DFT results

When orthorhombic UPtGe(100) (Imm2, orthorhombic) (8.7 Å thick layer) is calculated with DFT-PBEsol, the N(E) within ~0.2 eV of EF is 2.132 states/eV per atom, the spin polarisation near the Fermi level is 70.51 % and the largest local magnetic moment (spin contribution) is 2.113 μ_B.